As measured, MgTiO3 (R-3) has a band gap of 3.7 eV (298 K). We ran GW (G₀W₀@PBE) on tetragonal MgTiO$_{3}$ (space group P4mm, #99) and found that its computed bandgap is 4.56 eV.